First-principles data

With r²SCAN, we obtain for Ti at the Σ3 (112)[1-10] symmetric tilt grain boundary in fcc Ir (substituting for Ir 3.7 Å from the boundary plane, one solute atom per 0.72 nm²) (remark: this method missed its lab check) a solute segregation energy, referenced to a substitutional site in bulk Ir (negative values favour segregation) of 0.11 eV.